DFT results

antimony-doped R3m InGaZnO4 with a dopant concentration of 1.4×10²¹ cm⁻³ (11.1% of the gallium sites) (Ga and Zn ordered into separate layers, periodic impurities in the neutral charge state, lattice vectors from r2SCAN before doping, SOC off) was studied in r2SCAN (remark: not checked against measurements), where its mean energy of the Sb p level in the conduction band (above the valence band edge) equals 4.54 eV, its bottom of the Sb p level in the conduction band (above the valence band edge) equals 4.34 eV, its top of the Sb p level in the conduction band (above the valence band edge) equals 5.14 eV, its filling of the Sb p level in the conduction band equals 0.0 % and its share on Sb of the Sb p level in the conduction band equals 34 %.
Within LAK on r2SCAN geometries, InGaZnO4 (R3m) with Sb on 25% of the Ga sites (3.1×10²¹ cm⁻³) (crystal with Ga and Zn in separate layers, periodic array of neutral dopants, at the undoped r2SCAN lattice, no spin-orbit coupling) (remark: not checked against measurements) is found to have a mean energy of the Sb p level in the conduction band (above the valence band edge) of 4.96 eV, a bottom of the Sb p level in the conduction band (above the valence band edge) of 4.16 eV, a top of the Sb p level in the conduction band (above the valence band edge) of 5.64 eV, a filling of the Sb p level in the conduction band of 0.0 % and a share on Sb of the Sb p level in the conduction band of 39 %.